Computed values

| crystal | symmetry | theory | density of states within about 0.2 eV of the Fermi level [states/eV per atom] | spin polarisation near the Fermi level [%] | largest spin moment on one atom [μB] |
|---|---|---|---|---|---|
| Fe4Ni | No. 139 | r2SCAN+rVV10 | 0.686 | -61.40 | 2.911 |